DFT results

Within r2SCAN on r2SCAN+rVV10 geometries, an O atom (bonded to Si and Cl of the surface) of reacted atomic O (turned into ClO (with Cl from the slab, on Si)) on (101) face of alpha-cristobalite (SiO2) bearing 4.9 chlorine atoms per square nanometer (coverage 0.61 per nm²) (remark: other products may be lower) is found to have a Bader charge of O (ground state) of -1.05 e.

A surface O atom (bonded to 2 H and Hf; donating an H bond to O; 0.1 Å above the adsorbate-free surface's top heavy atom) beside intact adsorbed ZrCl4 on hydroxylated (-111) surface of monoclinic HfO2 with 2.3 terminal and 2.3 bridging OH groups per nm² (coverage 0.76 per nm²) was studied in r2SCAN on r2SCAN+rVV10 geometries (remark: at best metastable, as a reacted form is lower; a bond of the surface opens), where its Bader charge of O (ground state) equals -1.33 e and its Bader charge of O (with the core hole, counting its charge) equals -0.86 e.